ZrPtSSe$_{3}$ (space group P3m1, no. 156) | rev-vdW-DF2 | lattice parameter a: 3.705 Å | length of lattice vector c: 11.26 Å